r²SCAN gives SrScCuTe3 (Cmcm) an incompressibility of 44 GPa.
GGA-PBEsol predicts that MnCo₂Sn₄ (R3̄m) has an incompressibility of 130 GPa.
PET-OMAD-S (machine-learned potential) gives Ga3Al5As4Bi4 (R3m) an incompressibility of 50 GPa.
MACE-MPA-0 (machine-learned potential) gives Pd₃SnSe₅ (R3) an incompressibility of 57 GPa.
GGA-PBEsol gives TiNbC (R3m) an incompressibility of 183 GPa.
GGA-PBEsol predicts that KAgPbF₆ (P312) has an incompressibility of 21 GPa.
PET-OMAD-S (machine-learned potential) predicts that PbSi6C7 (R3m) has an incompressibility of 191 GPa.
HSE12s predicts that V3In (Cmmm) (remark: doubtful: the cell is unstable against strain in DFT) has an incompressibility of 155 GPa.
PET-OMat-S (machine-learned potential) predicts that PtAg₅ (P6̄m2) has an incompressibility of 108 GPa.
PET-MAD-S 1.6 (machine-learned potential) predicts that Cd₂Sn₂AsP₃ (C2) has an incompressibility of 59 GPa.
PET-OMat-S (machine-learned potential) predicts that Mn₄STe₃ (R3m) (remark: not the ground state) has an incompressibility of 28 GPa.
r²SCAN predicts that Ag₄TeS₇ (P1) has an incompressibility of 31 GPa.
SevenNet-0 (machine-learned potential) gives Ir₂PdMg₃ (Cmmm) an incompressibility of 127 GPa.
MACE-MPA-0 (machine-learned potential) gives La₂CoRh₂Ni (C2/m) an incompressibility of 110 GPa.
PET-OMat-S (machine-learned potential) predicts that CdHg₂Zn₂Se₅ (I4̄m2) has an incompressibility of 47 GPa.
MACE-MPA-0 (machine-learned potential) predicts that MgBiO₃ (R3̄) has an incompressibility of 126 GPa.
GGA-PBEsol gives InAl₂AsPSb (C2) an incompressibility of 64 GPa.
MACE-MPA-0 (machine-learned potential) gives Cu2CdSnS2Te2 (C2) an incompressibility of 47 GPa.
PET-MAD-S 1.6 (machine-learned potential) gives Rb2Ba2BiSb (P-4m2) an incompressibility of 17 GPa.
PET-OMat-S (machine-learned potential) gives BaSr₂Mg₂As₄ (C2/m) an incompressibility of 42 GPa.
GGA-PBEsol gives Ba₄SbTe₂I (I4/mmm) an incompressibility of 29 GPa.
PET-OMAD-S (machine-learned potential) predicts that Ag3BiTe4 (I-42m) has an incompressibility of 43 GPa.
PET-OMat-S (machine-learned potential) predicts that MgScInZn (Pmmm) has an incompressibility of 60 GPa.
PET-OMAD-S (machine-learned potential) predicts that La₂YGa (P4/mmm) has an incompressibility of 47 GPa.